We ran SevenNet-l3i5+D3(BJ) (machine-learned potential) on Rb2KB2Ta3O12 (Amm2) and found that its shear modulus (VRH average) is 67.79 GPa, its E_Hill is 177.8 GPa, its frequency of the highest optical mode at Γ in the computed cell is 1275 1/cm and its formation energy referenced to the P-62m phases of K3B2Ta3O12 and Rb3B2Ta3O12 is 0.210 meV atom⁻¹.